DFT results

## Ta2N (ditantalum nitride) (P-3m1), (01-11) slab
r2SCAN results
surface energy σ: 1.97 J/m2

## IrNiSr2O6 (Pmn2_1)
r2SCAN+U results
weight fraction released as O2 in the first step: 2.5 %

## NaLiMgSiTe4 (I-4)
HSE06 results
computed smallest direct gap: 2.74 eV
computed band gap with SOC: 2.22 eV

## Ba3BeO4 (R-3c)
r2SCAN results
net magnetization: 0.00 μB per atom

## LuKO2(10-14) surface (R-3m)
band alignment in G0W0 (on r2SCAN's bands) results
G0W0 electron affinity: -0.62 eV

## Nb2WO8 (Pmn21)
r2SCAN results
elastic shear modulus: 59 GPa
Young modulus: 157 GPa

## GaNa2IO6 (P2_1/c)
r2SCAN results
crystallographic density Dx: 5.31 g cm⁻³
energy above the lowest-energy combination of other phases: 27 meV atom⁻¹

## PbNbTa3B4 (Immm)
r2SCAN results
E_form: -0.68 eV per atom